Computed values

Compound	Space group	System	Theory	Result
Ni5GaP	P4/mmm	on the lattice of Pd5GaP	MACE-MPA-0 (machine-learned potential)	Voigt–Reuss–Hill shear modulus 21.28 GPa; Hill-averaged Young's modulus 46.66 GPa; C11 64.49 GPa; C12 17.75 GPa; C13 5.99 GPa; C33 18.96 GPa
PdAlCl6	P-1	-	PET-OMAD-S (machine-learned potential)	Voigt–Reuss–Hill shear modulus 23.20 GPa; Hill-averaged Young's modulus 57.48 GPa; ν_VRH 0.239; polycrystalline longitudinal elastic wave velocity v_l 4.382 km s⁻¹; v_t (polycrystal) 2.567 km s⁻¹; Θ_D (elastic) 310.1 K
In4GaP2Sb3	C2	-	PET-OMat-S (machine-learned potential)	Voigt–Reuss–Hill shear modulus 22.92 GPa; Hill-averaged Young's modulus 60.34 GPa; ν_VRH 0.317; polycrystalline longitudinal elastic wave velocity v_l 3.636 km s⁻¹; v_t (polycrystal) 1.884 km s⁻¹; Θ_D (elastic) 215.9 K
Zr4PtIn3	P4/mmm	-	SevenNet-0 (machine-learned potential)	Voigt–Reuss–Hill shear modulus 22.60 GPa; Hill-averaged Young's modulus 63.13 GPa; C11 117.5 GPa; C12 88.27 GPa; C13 93.59 GPa; C33 134.1 GPa